According to HSE06, the B_Si substitution at a Si dangling-bond site with two N and one O neighbours, near the Si₂N₂O/Si(001) interface (3.5 Å deep in a-Si₂N₂O, measured from interface 1) (remark: one site in one model; not checked against measurements) has a passivation reaction energy (negative if exothermic) exchanging atoms with α-rhombohedral B and Si (Fermi level at mid-gap of Si) of -1.03 eV.